With DFT (PBEsol), we obtain for cubic Li5PO (F-43m) a formation energy from the elements of -0.78 eV/atom.
Calculations on orthorhombic NbHf2TaSi4 (Pmmm) with PET-MAD-S 1.6 (machine-learned potential) yield a formation energy from the elements of -0.34 eV/atom.